DFT results

1. PdPtTe2 (P-3m1), 1 + 1 superlattice: LDA electronic density of states near the Fermi level (within about 0.4 eV) 0.522 states/eV per atom
2. HfFeIr2Co2AlGa (#115), 1/1 SL: HSEsol electronic density of states near the Fermi level (within about 0.4 eV) 0.139 states/eV per atom, DOS spin polarization near E_F 94.69 %, largest atomic spin magnetic moment 3.400 Bohr magnetons
3. NbTiMoCo (#99): PBEsol electronic density of states near the Fermi level (within about 0.4 eV) 0.910 states/eV per atom
4. TiPtCuAu (#119): LAK electronic density of states near the Fermi level (within about 0.4 eV) 0.577 states/eV per atom, DOS spin polarization near E_F 24.92 %, largest atomic spin magnetic moment 0.441 Bohr magnetons
5. FeCoC (#18), 2/2 SL: HSE06 (remark: doubtful: the cell isn't fully relaxed) electronic density of states near the Fermi level (within about 0.4 eV) 0.230 states/eV per atom, DOS spin polarization near E_F -30.23 %, largest atomic spin magnetic moment 2.346 Bohr magnetons
6. Y2Si3Ge3 (#38), 1/1 SL: vdW-DF electronic density of states near the Fermi level (within about 0.4 eV) 0.328 states/eV per atom
7. ZrRhPdAg (#47): r2SCAN electronic density of states near the Fermi level (within about 0.4 eV) 0.308 states/eV per atom
8. Ta2Te2Se3S3 (#6), 1/1 SL: HSE12 electronic density of states near the Fermi level (within about 0.4 eV) 0.200 states/eV per atom